DFT results

MnFe₂Hf₃Sb₆ [No. 162] by PBEsol+DMFT => largest lasting moment of a d shell in the paramagnet 1.256 μB, largest instantaneous moment of a d shell 2.214 μB, mass enhancement of the quasiparticles 1.763
MnInAl₂ [No. 139] by PBEsol+DMFT => largest lasting moment of a d shell in the paramagnet 2.683 μB, largest instantaneous moment of a d shell 3.058 μB